Calculated properties

- heavily manganese-doped 3C-SiC (F-43m, doping concentration 1.5×10²¹ cm⁻³, 3.12% C-site substitution), neutral-dopant supercell, cell held at the pristine r2SCAN lattice, mirror-only site symmetry, spin-orbit coupling omitted: r²SCAN (remark: not checked against measurements; another form is close in energy, and other methods may prefer it; the valence band edge is ill-defined) theoretical mean energy of the lowest minority-spin Mn d level in the gap (above the valence band edge) 0.23 eV, theoretical bottom of the lowest minority-spin Mn d level in the gap (above the valence band edge) 0.030 eV, theoretical top of the lowest minority-spin Mn d level in the gap (above the valence band edge) 0.400 eV, filling of the lowest minority-spin Mn d level in the gap 100 %, share on Mn of the lowest minority-spin Mn d level in the gap 51 %